Simulation summary

crystal & space group & theory & result \\
\hline
RaCaBO$_3$F & Cm, monoclinic & r2SCAN meta-GGA & B–O nearest-neighbor distance 1.38 Å; Ca–F nearest-neighbor distance 2.23 Å; Ra–O nearest-neighbor distance 2.77 Å \\
Tl2ZnMnF6 & Fm-3m & HSE06 hybrid DFT & calculated E$_{gap}$ 4.32 eV \\
PuAgLiCl$_6$ & P$\bar{3}$1c, trigonal & r²SCAN+rVV10 & average electron effective mass 29.00 m0 \\
Cu$_3$Pt$_4$Hf & I4/mmm, tetragonal & r2SCAN meta-GGA & R(450 nm) 60 %; R(550 nm) 53 %; R(633 nm) 53 %; R(650 nm) 52 % \\
InFeMgO$_4$ & Imma, orthorhombic & HSE06 hybrid DFT & calculated direct gap E$_g$^dir 4.19 eV \\
V$_3$Tl$_2$LiF$_{12}$ & R$\bar{3}$m, rhombohedral & r²SCAN+U & atomic volume 15.2 Å^3/atom \\
Ga$_2$CuSr & Cmcm, orthorhombic & r2SCAN meta-GGA & shear modulus 29.8 GPa; Young's modulus of elasticity 76.0 GPa; Poisson's ratio ν 0.28; ρ 5.78 g/cc; K 55.1 GPa; A$_U$ 1.0 \\
Cs4AuH2Cl & P2/m & r²SCAN with spin–orbit coupling & SOC-corrected r2SCAN band gap 2.41 eV \\
BiNd$_3$O$_4$Cl$_4$ & Pmm2, orthorhombic & r²SCAN shifted to the HSE06 gap & refractive index at 589 nm for light polarized along a 2.13; refractive index n along [010] at λ = 589 nm 2.13; refractive index along the c axis at 589 nm 2.07 \\
ScCdNaF$_6$ & P4$_2$nm, tetragonal & HSE06 hybrid DFT & calculated E$_{gap}$ 7.51 eV \\
ZrNd$_2$Rb$_2$Se$_6$ & C2/m, monoclinic & r²SCAN+rVV10 & enthalpy of formation -1.88 eV atom⁻¹ \\
Ag$_2$Gd$_2$SeS$_3$ & Cm, monoclinic & r²SCAN shifted to the HSE06 gap & calculated excess of the optical onset over the energy gap 0.54 eV; photon energy at which the direct absorption coefficient reaches 10 μm⁻¹ 2.99 eV; coefficient of direct absorption for 589 nm light 0.014 per μm; η$_{max}$ of an ideal 0.5 μm thick solar cell (direct transitions only) 8.7 % \\